The reaction [C4H9S]* + HfCp(NMe2)3 → NMe2* + [C4H9S]Hf(C5H5)(NMe2)2 (HfCp(NMe2)3 = (cyclopentadienyl)tris(dimethylamido)hafnium) at a full inhibitor layer of butanethiol (bound by BuSH → C4H9S* + ½ H2; 6.1 per nm²), less one molecule per cell, on clean Cu(111) (in-plane cell area 1.48 nm², pressure of the gas 10 Pa) was studied in transition-state theory on optB88-vdW//r2SCAN+rVV10 (remark: not checked against measurements; a surface atom is drawn up, over an unknown barrier; an inhibitor lifts off the surface, over an unknown barrier; from a constrained structure, not a true saddle; with estimated vibrations), where its common logarithm of the forward reaction rate coefficient (per second, from the adsorbed state) at 250 °C equals -14.8.

Within transition-state theory on HSE06-D3(BJ)//r2SCAN+rVV10, the reaction O-H* + Ru(PhEt)(Et-chd) → O-Ru(PhEt)(Et-chd·H)* (Ru(PhEt)(Et-chd) = (1-ethyl-1,4-cyclohexadiene)(ethylbenzene)ruthenium) at a full inhibitor layer of butylphosphonic acid (bound by BuPO3H2 + OH* → PC4H10O3* + H2O; 3.4 per nm²) on a-SiO2 with an OH site density of 4.1 sites/nm² (in-plane cell area 1.45 nm², pressure of the gas 10 Pa) (remark: not checked against measurements; a structure isn't fully relaxed; from a constrained structure, not a true saddle; one patch of a glass that a learned potential made; the slab has a lower form; with estimated vibrations) is found to have a common logarithm of the forward reaction rate coefficient (per second, from the adsorbed state) at 250 °C of -51.8.

Within transition-state theory on rev-vdW-DF2//r2SCAN+rVV10, the reaction [C2H6N]* + HfCp2Cl2 → Cl* + [C2H6N]Hf(C5H5)2Cl (HfCp2Cl2 = dichlorobis(cyclopentadienyl)hafnium) at a full inhibitor layer of bis(dimethylamino)dimethylsilane (bound by SiMe2(NMe2)2 → SiC4H12N* + C2H6N*; 1.3 per nm²) on bare W(110) (1.48 nm² cell, gas at 10 Pa) (remark: not checked against measurements; from a constrained structure, not a true saddle; with estimated vibrations) is found to have a common logarithm of the forward reaction rate coefficient (per second, from the adsorbed state) at 250 °C of -4.3.

Within transition-state theory on ωB97M-V//r2SCAN+rVV10, the reaction phenol → OPh* + H* (by O-H scission) on a-Al2O3 with an OH site density of 7.2 sites/nm² (in-plane cell area 1.11 nm², pressure of the gas 10 Pa) (remark: r2SCAN+rVV10 missed its lab check on sticking probabilities; a lower path may exist; includes a surface proton's move; one patch of a glass that a learned potential made; the slab has a lower form; with estimated vibrations) is found to have a common logarithm of the forward reaction rate coefficient (per second, from the adsorbed state) at 250 °C of 5.1.